DFT-r2SCAN gives a Zn atom (bonded to 4 O; 3.56 Å from the defect) at an O vacancy holding two H (charge 0; as two H on metals; the missing O was bonded to 2 In and 1 Zn; nearest metals Zn at 1.9 Å, In at 2.2 Å, In at 2.4 Å, Zn at 3.2 Å and In at 3.4 Å) in amorphous In-Zn-O with In:Zn = 5:1 (remark: not checked against measurements; a learned potential made the glass; the structure isn't a minimum in HSE06; with the core hole its sign may differ) an initial-state Zn 1s binding-energy shift (relative to its element's mean in the defect-free film) of -0.24 eV and an initial-state Zn 1s binding-energy shift (relative to the same atom without the defect) of -0.08 eV.

DD-PBE0 on HSE06 geometries predicts that Sc incorporated on the Hf sublattice paired with C incorporated on the O sublattice in HfO4Zr (space group Pc) (polar orthorhombic phase, Hf and Zr in alternate (001) planes, charge 0, spin 1/2, on the O site with 2 Hf and 1 Zr at a mean 2.11 Å, about C1 symmetry, nucleus: C with 1 O at 1.39 Å, 1 Hf at 2.23 Å, 1 Sc at 2.26 Å and 2 Zr at 2.36 to 2.60 Å, part of the defect and with the most spin) (remark: this charge is never the stable one) has an isotropic ¹³C hyperfine coupling a of 36.8 MHz, an axial ¹³C hyperfine coupling b (A∥ = a + 2b) of 57.8 MHz and a net spin on the atom (in its Voronoi cell) of 0.596 electrons.

r2SCAN+rVV10 predicts that SiMe3(NHSiMe3) adsorbed on bare Cu(100) (coverage 0.99 per nm², intact) has a net Bader charge on the adsorbate of -0.06 e and a work function change on adsorption of -0.52 eV.

r2SCAN molecular dynamics gives the recoil ejection of AlCl from the surface of initially bare Al(111), then modified (added Cl: 10.9 per nm²) (kick along the outward normal to the group fragment of 1 Al and 1 Cl as a whole with ligands that it shared with its neighbours, which has 7 Al-Al and 1 Cl-Al bonds to the surface and whose Al lies 5.66 Å below the highest atom, 0.83 nm² cell at 0 K) (remark: not checked against measurements) an outward kinetic energy left to the fragment of 1 Al and 1 Cl once it has escaped (estimated after a recoil of 3.125 eV) of 0.27 eV, an outward kinetic energy left to the fragment of 1 Al and 1 Cl once it has escaped (estimated after a recoil of 3.27 eV) of 0.43 eV and an outward kinetic energy left to the fragment of 1 Al and 1 Cl once it has escaped (estimated after a recoil of 3.829 eV) of 0.82 eV.

transition-state theory with Eckart tunneling on ωB97M-V//ωB97X-D3(BJ) gives the gas-phase formation of WO2(SiCl3)Cl and SiCl4 from WO2Cl2 and Si2Cl6 by silylation (remark: not checked against measurements) a log10 of the reaction probability per collision (100 °C, high-pressure limit) of -39.2, a log10 of the reaction probability per collision (200 °C, high-pressure limit) of -32.3, a log10 of the reaction probability per collision (300 °C, high-pressure limit) of -27.8 and a log10 of the reaction probability per collision (400 °C, high-pressure limit) of -24.6.

RPBE//rev-vdW-DF2 predicts that the reaction SiH4* + Cl* → SiH3* + HCl* on Ni/Si-terminated NiSi(111) precovered with 6.9 Cl per nm² (1.16 nm² cell) (remark: the surface itself rearranges; DFT didn't follow the whole path; it binds differently on the clean surface) has an energy of the transition state less that on the clean surface, both relative to the gas of 1.62 eV.

harmonic transition-state theory on RPBE//rev-vdW-DF2 predicts that the reaction SiH2I2* → SiHI2* + H* on Si-terminated tetragonal MoSi2(112) precovered with 3.6 (Cp) per nm² (1.65 nm² of surface per periodic cell) (remark: the layer rearranges into a higher form than its reference, and a lower one may exist; the search may have missed a lower arrangement of the layer; the barrier may be too low, as DFT didn't follow the whole path) has a log10 of the backward rate constant in s⁻¹ (300 °C, per site at unit coverages) of 5.1 and a log10 of the reaction probability per collision from the gas (300 °C, if the layer doesn't block it) of -24.4.

DFT-r2SCAN gives a Ga atom (bonded to 4 O; 3.24 Å from the defect) at an O vacancy (charge 0; the missing O was bonded to 1 Ga and 2 Zn; nearest metals Ga at 1.5 Å, Zn at 1.6 Å, Zn at 2.5 Å, Ga at 3.2 Å and Ga at 3.5 Å) in amorphous Ga-Zn-O with Ga:Zn = 5:1 (remark: not checked against measurements; a learned potential made the glass; with the core hole its sign may differ) an initial-state Ga 1s binding-energy shift (relative to its element's mean in the defect-free film) of 0.03 eV and an initial-state Ga 1s binding-energy shift (relative to the same atom without the defect) of -0.01 eV.

DFT-PBEsol predicts that the band of the symmetric C-H stretch of CH2 bonded to two C (mixed with the symmetric C-H stretch of CH3 bonded to C; one mode per cell) at the reacting site after the step O-H* + Si(nPr)Cl3 → O-Si(nPr)Cl2* + HCl on hydroxylated m-HfO2(-111) (2.3 terminal OH and 2.3 μ-OH per nm²) (cell covering 1.3 square nanometres) (remark: not checked against measurements; the product may have lower forms) has an infrared intensity (per cell, field normal to the surface) of 11 km/mol.

DD-PBE0 on HSE06 geometries gives Hg on Si's site in beta-Si3N4 (space group P63/m) (charge -1, spin 1/2, about Cs symmetry, nucleus: Hg with 4 N at 2.07 to 2.16 Å, part of the defect, 2.16 Å from the atom with the most spin) (remark: the isotropic part lacks core polarization) an isotropic ¹⁹⁹Hg hyperfine coupling a of -1023 MHz and an axial ¹⁹⁹Hg hyperfine coupling b (A∥ = a + 2b) of 154 MHz.

DFT-r2SCAN predicts that an unsupported 0.75-nm-thick nanosheet with (100) faces, made of AlRu (space group Pm-3m) (5 atomic planes, Al termination on each side, ordered Cl adsorption on the top surface at 5.6 atoms nm⁻², [010] transport at 300 K, from projections onto atom-centered spheres) has a share of the ballistic conductance (on the adsorbed Cl) of 1.9 %.

DD-PBE0 on HSE06 geometries predicts that Be on Ga's site next to In on Ga's site in β-Ga2O3 (space group C2/m) (charge 0, spin 1/2, on the Ga site with 4 O at a mean 1.84 Å and the Ga site with 6 O at a mean 2.00 Å, about C1 symmetry, nucleus: Ga with 6 O at 1.91 to 2.10 Å, 2.1 Å from the atom with the most spin) has a quadrupole coupling eQVzz/h of ⁶⁹Ga of 19.0 MHz and a net spin on the atom (in its Voronoi cell) of -0.006 electrons.

r2SCAN + Landauer transport gives the fcc Al(111)/TaN(111)/fcc Al(111) junction with 7 atomic layers of N-terminated rock-salt TaN (layers named in order from the bottom, domain matching 16:13:16 in surface cells, strain within 0.5%, close-packed rows offset in azimuth by 14° then 14° relative to the preceding layer, two leads crystallographically aligned) (remark: this method missed its lab check on sharp joins of pure metals; an idealized interface; a form of nearly equal energy has another resistance; a layer is distorted or partly rebuilt) a specific resistance of 11.0 fΩ m² and a Landauer conductance per area of 0.08561 ×10¹⁵ S/m².

DFT-HSE06 gives Co incorporated on the B sublattice in zinc blende BN (charge -1, spin 3/2, about Td symmetry, nucleus: N with 4 B at 1.54 to 1.57 Å, 3.98 Å from the atom with the most spin, mean of 12 alike) an isotropic ¹⁴N hyperfine coupling a of 1.06 MHz, an axial ¹⁴N hyperfine coupling b (A∥ = a + 2b) of 0.19 MHz, a quadrupole coupling eQVzz/h of ¹⁴N of -0.48 MHz, a field-gradient asymmetry η of 0.03, a net spin on the atom (in its Voronoi cell) of 0.006 electrons and a net s spin on the atom (in its PAW sphere) of 0.001 electrons.

DFT-r2SCAN gives Co incorporated on the Mg sublattice in MgSe8Zn7 (space group F-43m) (alloy with ordered site occupancies) a unpaired electrons (charge +1) of 4, a unpaired electrons (charge 0) of 3, a unpaired electrons (charge -1) of 2, a local moment on the Co atom (charge +1, in its PAW sphere) of 2.52 μB, a local moment on the Co atom (charge 0, in its PAW sphere) of 2.43 μB and a local moment on the Co atom (charge -1, in its PAW sphere) of 1.87 μB.

LAK on r2SCAN geometries predicts that a Ga atom (bonded to 5 O; 3.87 Å from the defect) at an O vacancy holding two H (charge 0; as two H on metals; the missing O was bonded to 1 In and 2 Ga; nearest metals Ga at 2.0 Å, In at 2.0 Å, Ga at 2.4 Å, Ga at 3.0 Å and Ga at 3.2 Å) in amorphous In-Ga oxide (In:Ga = 1:5) (remark: such values missed their lab check; a learned potential made the glass) has a quadrupole coupling C_Q of ⁷¹Ga of 11.8 MHz.